Simulation summary

[r²SCAN] MgCd2Se3 (space group Imm2, no. 44): bulk modulus K = 51 GPa